Calculated properties

Compound & Symmetry & Case & Theory & Remark & Result \\
\hline
isolated system of one neutral titanium atom and one neutral xenon atom & - & lowest electronic state found, positive if the Xe end is positive & scalar-relativistic r²SCAN & - & μ(R = 0.6 Å) -5.40 D; μ(R = 0.7 Å) -3.63 D; μ(R = 0.8 Å) -2.10 D; μ(R = 0.9 Å) -0.93 D; μ(R = 1 Å) 0.27 D; μ(R = 1.1 Å) 1.10 D \\
complex formation equilibrium C2H3N3 + [Cu(H2O)6]²⁺ ⇌ [Cu(C2H3N3)(H2O)5]²⁺ + H2O in aqueous medium & - & ligand, in any protonation state: 1,2,3-triazole & ωB97M-V/C-PCM//B3LYP-D4 with no outer waters & the same calculation in ωB97M-V/SMD missed its lab check & log K for binding at 25 °C 4.9 \\
amorphous InGaZnO4 of low density (5.24 g/cm³) & - & Zn atom (with a share of the trapped electrons; neighbours O at 1.95 and 2.18 Å; H at 1.97 Å; nearest metal In at 2.61 Å; 1.47 Å from the defect) at an O vacancy holding one H (charge -1; as H on metal; the missing O was bonded to 1 In, 1 Ga and 1 Zn; nearest metals Zn at 1.5 Å, Ga at 1.9 Å, In at 2.2 Å, Zn at 2.7 Å and In at 3.1 Å) & DFT (r2SCAN) & a learned potential made the glass; metals trap two of the electrons, and in HSE06 such forms are almost never as stable as charge +1 & ns(defect) − ns(no defect) within the same atom's sphere 0.10 \\
amorphous SiO2 slab terminated with OH at an areal density of 4.1 nm⁻² & - & etch step (*O)2SiCl2 + HF(g) → (*O)SiCl2F + *OH (HF breaking the Si-O back bond; once the site has reacted with 1 HCl), at the Si that starts bonded to O at 1.60, O at 1.61, Cl at 2.02 and Cl at 2.04 Å, whose 1.61 Å bond breaks, 1.45 nm² cell & r²SCAN+rVV10 & one patch of a glass that a learned potential made; one site of one small amorphous model; the surface is metastable, as it has a lower form & calculated pre-reaction bandgap of the thin slab with surface states 6.35 eV; calculated band gap of the thin slab at the transition state, including surface states 6.31 eV; calculated band gap of the thin slab with adsorbed products, including surface states 6.42 eV \\
Cl substituting for Al at the coincidence interface of RuAl(110) with Ta-terminated WC-type TaN(0001) & - & one solute atom per 1.51 nm², matched at 6:10 surface cells, rotated by 24.7°, TaN strained by 1.6% and -0.5% & DFT (r2SCAN) & this method missed its lab check; an idealized interface, with no sites tried inside the TaN; its electronic state is unsure; the host has moments that may be an artifact; may not be fully relaxed; the conductor would break within itself first & Rice-Wang change in cleavage work per impurity atom (negative when embrittling), impurity left on the TaN side of the cleaved interface -3.45 eV; change in work of separation per unit area, solute on the TaN fracture surface -0.37 J/m2 \\
AsGeSe & #52 & P_Se center & hybrid DFT (HSE06) & not checked against measurements & emission FWHM at room temperature for electron capture in charge state 0 0.25 eV \\
bond-breaking step that turns adsorbed Ti(NH3)Cl3 into adsorbed Ti(NH2)Cl3 plus hydrogen adatom on N/Ti-terminated TiN(100) & - & - & r²SCAN+rVV10//rev-vdW-DF2 & this method puts whole depositions too far uphill & reaction energy E_rxn, non-interacting separate adsorbates -0.86 eV \\
aluminum arsenide & - & Cl_i center, in the lowest form on its migration path & DFT (r2SCAN) & not checked against measurements & charge-state +1 relaxation volume, Fermi level pinned to the valence band edge 22.9 Å³; relaxation volume in charge state +1 with the Fermi level at the conduction band minimum 19.8 Å³ \\